Within DFT (PBEsol), Cu2NiCo in P4/mmm is found to have a magnetic moment of 0.55 μB/atom. tetragonal Sr2MgLi in P4mm, no. 99 was studied in DFT (PBEsol), where its volume equals 35.5 Å³/atom.